DFT results

With PBE0-D3(BJ)/SMD//B3LYP-D4, we obtain for the attack of HCl(aq) that breaks the Si–N bond of Si(NH2)2(OH)-NHSiH3 (a cluster representing silicon nitride) (associative route in 1 M pre-associated etchant with 3 extra explicit solvent waters) (remark: this method missed its lab check; probably overstates the barrier, as another protonated group would leave first; ωB97M-V's Si-N barriers are far below those from measured etch rates) a maximum Gibbs energy rise from the reactants or any minimum to a later transition state at 25 °C of 107.4 kJ mol⁻¹ and a base-10 logarithm of the per-bond Eyring rate in s⁻¹ at 25 °C and a pre-associated etchant concentration of 1 mol L⁻¹ of -6.0. Calculations on the aqueous MoO2(OH)-OMoO2OH + HBr reaction (Mo–O cleavage, MoO3 cluster model) (3 additional explicit water molecules, 1 M preassociated etchant, incoming ligand binds to the metal first) with ωB97M-V/SMD//B3LYP-D4 (remark: this method missed its lab check; the vibrations don't confirm a saddle; the metal has fewer neighbors than in many solids, so may react far more easily than its film; the metal may hold too few waters; ωB97M-V's barriers on metals are below measured ones; forms with a further bridge, which can be much lower, were left out) yield a maximum Gibbs energy rise from the reactants or any minimum to a later transition state at 25 °C of 51.6 kJ mol⁻¹ and a base-10 logarithm of the per-bond Eyring rate in s⁻¹ at 25 °C and a pre-associated etchant concentration of 1 mol L⁻¹ of 3.8. Calculations on Si–Si scission by HF2⁻(aq) at SiF-Si in the Si(100) cluster model (dimer backbond, H-terminated Si9 cage) (3 additional explicit water molecules, 1 M etchant, associative mechanism) with PBE0-D3(BJ)/SMD//B3LYP-D4 (remark: this method missed its lab check; rough, as its top isn't a saddle; B3LYP-D4 and ωB97M-V disagree, so the saddle may be misplaced) yield a maximum Gibbs energy rise from the reactants or any minimum to a later transition state at 25 °C of 84.7 kJ mol⁻¹ and a per-bond log10 TST rate (rate in s⁻¹) for 1 M etchant at T = 25 °C of -2.0. With ωB97M-V/C-PCM//B3LYP-D4, we obtain for the aqueous-phase peracetic acid oxidation of the Ge-Sn bond in a GeH3-SnH3 cluster representing GeSn (oxidation in a single elementary step, 1 molar etchant, 3 more waters included explicitly) (remark: this method missed its lab check; B3LYP-D4 and ωB97M-V disagree, so the saddle may be misplaced; probably too high, as this functional overestimates saddles with a long O-O bond) a maximum Gibbs energy rise from the reactants or any minimum to a later transition state at 25 °C of 148.2 kJ mol⁻¹ and a per-bond log10 TST rate (rate in s⁻¹) for 1 M etchant at T = 25 °C of -13.2. Calculations on the Si–H bond-breaking reaction of silicon with NH3 in aqueous media (cluster model: SiH(SiH3)2–H) (with 3 extra water molecules treated explicitly, 1 mol L⁻¹ etchant, direct pathway involving no adduct) with r2SCAN-D4/SMD//B3LYP-D4 (remark: this method missed its lab check; rough, as its top isn't a saddle) yield a maximum Gibbs energy rise from the reactants or any minimum to a later transition state at 25 °C of 154.6 kJ mol⁻¹ and a per-bond log10 TST rate (rate in s⁻¹) for 1 M etchant at T = 25 °C of -14.3. Calculations on the aqueous Si(OH)3-OSiH3 + H3PO4 reaction (Si–O cleavage, SiO2 cluster model) (plus 3 explicit H2O, etchant conc. 1 M, proceeding associatively on a path other than the lowest found) with r2SCAN-D4/SMD//B3LYP-D4 (remark: this method missed its lab check) yield a maximum Gibbs energy rise from the reactants or any minimum to a later transition state at 25 °C of 73.8 kJ mol⁻¹. With DLPNO-CCSD(T)/CBS//B3LYP-D4 plus ωB97M-V/SMD solvation, we obtain for the aqueous cleavage of the Si-Si bond of SiH3-SiH3 (a cluster model of silicon) by water (helped by HF) (with 3 extra water molecules treated explicitly, 1 mol L⁻¹ etchant, direct pathway involving no adduct) (remark: this method missed its lab check) a maximum Gibbs energy rise from the reactants or any minimum to a later transition state at 25 °C of 152.8 kJ mol⁻¹ and a per-bond log10 TST rate (rate in s⁻¹) for 1 M etchant at T = 25 °C of -14.0. With r2SCAN-D4/SMD//B3LYP-D4, we obtain for the aqueous cleavage of the Ta-O bond of TaO(OH)2-OTaO(OH)2 (a cluster model of Ta2O5) by H2SO4 (3 further explicit waters, etchant at 1 mol/L, its parts already together, an alternative to the lowest path found, a path on which the metal first binds the new group) (remark: this method missed its lab check; rough, as a constrained structure stands in for a saddle; the metal has fewer neighbors than in many solids, so may react far more easily than its film; the metal may hold too few waters; ωB97M-V's barriers on metals are below measured ones; forms with a further bridge, which can be much lower, were left out) a maximum Gibbs energy rise from the reactants or any minimum to a later transition state at 25 °C of 66.8 kJ mol⁻¹. Calculations on the breaking of the Si–C bond in Si(CH2SiH3)2(OH)-CH2SiH3 (model cluster for SiC or SiCO) by aqueous HF (plus 3 explicit H2O, etchant conc. 1 M, proceeding associatively on a path other than the lowest found) with LC-ωPBE-D3(BJ)/SMD//B3LYP-D4 (remark: this method missed its lab check) yield a maximum Gibbs energy rise from the reactants or any minimum to a later transition state at 25 °C of 175.7 kJ mol⁻¹. Calculations on the breaking of the Si-C bond by H2O attack on Si(CH3)2(OH)-CH3 (a molecular model of low-k organosilicate) in aqueous media (alternative direct route with no adduct rather than the lowest route found, in neat water with 3 additional explicit waters) with DLPNO-CCSD(T)/CBS//B3LYP-D4 plus ωB97M-V/SMD solvation (remark: this method missed its lab check) yield a maximum Gibbs energy rise from the reactants or any minimum to a later transition state at 25 °C of 221.8 kJ mol⁻¹. Calculations on wet-chemical oxidation of the Ge-H bond in GeH(GeH3)(OH)-H (cluster model for Ge) with an aqueous H2O2 solution (oxidation in a single elementary step, 1 molar etchant, 3 more waters included explicitly) with LC-ωPBE-D3(BJ)/SMD//B3LYP-D4 (remark: this method missed its lab check; B3LYP-D4 and ωB97M-V disagree, so the saddle may be misplaced; ωB97M-V's barriers for Ge and SiGe are far above those from measured etch rates) yield a maximum Gibbs energy rise from the reactants or any minimum to a later transition state at 25 °C of 183.9 kJ mol⁻¹ and a per-bond log10 TST rate (rate in s⁻¹) for 1 M etchant at T = 25 °C of -19.4. Calculations on the breaking of the Si-Sn bond in a cluster model of SiGeSn, Si(OH)3-SnH3, on reaction with OH⁻ in the aqueous phase (3 additional explicit water molecules, 1 M etchant, associative mechanism) with ωB97M-V/SMD//B3LYP-D4 (remark: this method missed its lab check) yield a maximum Gibbs energy rise from the reactants or any minimum to a later transition state at 25 °C of 50.0 kJ mol⁻¹, a per-bond log10 TST rate (rate in s⁻¹) for 1 M etchant at T = 25 °C of 4.0 and a per-bond log_10(k_TST/L mol⁻¹ s⁻¹) at 25 °C in the dilute limit of 6.9. With PBE0-D3(BJ)/SMD//B3LYP-D4, we obtain for hydrolysis of Al(OH)2(H2O)–NHAl(OH)2(H2O) (a cluster mimicking AlN) at the Al–N bond promoted by NH3(aq) (1 M etchant, +3 explicit H2O, hydrolytic cleavage) (remark: this method missed its lab check; the metal has fewer neighbors than in many solids, so may react far more easily than its film; the metal may hold too few waters; ωB97M-V's barriers on metals are below measured ones; forms with a further bridge, which can be much lower, were left out) a maximum Gibbs energy rise from the reactants or any minimum to a later transition state at 25 °C of 55.9 kJ mol⁻¹ and a per-bond log10 TST rate (rate in s⁻¹) for 1 M etchant at T = 25 °C of 3.0. Calculations on the aqueous Si(OH)3-NHCH3 + H3PO4 reaction (Si–N cleavage, SiCN cluster model) (3 additional explicit water molecules, 1 M etchant, associative mechanism) with r2SCAN-D4/SMD//B3LYP-D4 (remark: this method missed its lab check; ωB97M-V's Si-N barriers are far below those from measured etch rates) yield a maximum Gibbs energy rise from the reactants or any minimum to a later transition state at 25 °C of 28.0 kJ mol⁻¹ and a per-bond log10 TST rate (rate in s⁻¹) for 1 M etchant at T = 25 °C of 7.9. Calculations on the oxidation reaction between H2SO5(aq) and the silicon-carbon bond of Si(OH)3-CH3 (cluster representation of a low-permittivity organosilicate) (+3 explicit H2O, [preassociated etchant] = 1 M, stepwise oxidation) with ωB97M-V/SMD//B3LYP-D4 (remark: this method missed its lab check; probably too high, as this functional overestimates saddles with a long O-O bond) yield a maximum Gibbs energy rise from the reactants or any minimum to a later transition state at 25 °C of 162.0 kJ mol⁻¹ and a base-10 logarithm of the per-bond Eyring rate in s⁻¹ at 25 °C and a pre-associated etchant concentration of 1 mol L⁻¹ of -15.6. Calculations on the aqueous oxidation of the Si-Si bond of SiH(OSiH3)(SiH3)-SiH3 (a cluster model of silicon's native oxide) by peracetic acid (multistep oxidation in 1 M etchant with 3 extra explicit solvent waters) with ωB97M-V/SMD//B3LYP-D4 (remark: this method missed its lab check) yield a maximum Gibbs energy rise from the reactants or any minimum to a later transition state at 25 °C of 87.6 kJ mol⁻¹, a per-bond log10 TST rate (rate in s⁻¹) for 1 M etchant at T = 25 °C of -2.6 and a per-bond log_10(k_TST/L mol⁻¹ s⁻¹) at 25 °C in the dilute limit of -2.6.